Within DFT-PBEsol, As2Ga3Sb in Imm2, orthorhombic is found to have a lowest optical phonon at the zone centre (negative if imaginary) of 59.14 cm⁻¹.

Al2C3Ta5 in R-3m, rhombohedral was studied in SevenNet-l3i5 (machine-learned potential), where its lowest optical phonon at the zone centre (negative if imaginary) equals 39.53 cm⁻¹.